First-principles data

Crystal; Symmetry; Method; Result
Si2P2O; Cmc21; PBE; volume 19 Å^3/atom
ordered Si0.5Sn0.5; P63mc; GFN1-xTB (tight binding); relative energy E_rel (reference: Cm structure) 197.8 meV atom⁻¹